DFT results

mBEEF predicts that AlAgCoTi (#99) has a density of states within about 0.4 eV of the Fermi level of 0.844 states/eV per atom.
r²SCAN+SOC gives a neutral nitrogen self-interstitial (N_i) in TiZr4N5 (#87) (30 atoms per supercell) a density of states within about 0.4 eV of the Fermi level of 0.333 states/eV per atom.
hybrid DFT (HSE06) predicts that Ge substituting for C (site 4 of 8) in Ta4MoSi3C8 (P3m1) (1 in 24) has a density of states within about 0.4 eV of the Fermi level of 0.286 states/eV per atom.
DFT (LDA) gives Ga substituting for Ge (4-fold site) in MnCo4Ge6 (I-42m) (1 in 18) a density of states within about 0.4 eV of the Fermi level of 0.420 states/eV per atom, a spin polarisation near the Fermi level of -15.69 %, a net spin moment of the cell of 13.93 μB and a largest spin moment on one atom of 4.094 μB.
OFR2 predicts that Sr2PtZn (Amm2) has a density of states within about 0.4 eV of the Fermi level of 0.560 states/eV per atom.
hybrid DFT (HSE06) gives a neutral Pd vacancy in CaPdIn5 (P4/mmm) (28-atom cell) a density of states within about 0.4 eV of the Fermi level of 0.324 states/eV per atom.
HSE12s predicts that Mo6V (#166) has a density of states within about 0.4 eV of the Fermi level of 0.419 states/eV per atom.
DFT (LDA) gives Zn9Sc2Ca (#12) a density of states within about 0.4 eV of the Fermi level of 0.598 states/eV per atom.